## Ba₃Ni (Cmcm)
r2SCAN+rVV10 results
density of states at the Fermi energy: 0.75 per eV per atom
bare linear specific-heat coefficient γ_b: 7.08 mJ/(mol K²)

## Sr2CaMg2 (P21/m)
r2SCAN meta-GGA results
density of states at the Fermi energy: 0.73 per eV per atom
bare linear specific-heat coefficient γ_b: 8.55 mJ/(mol K²)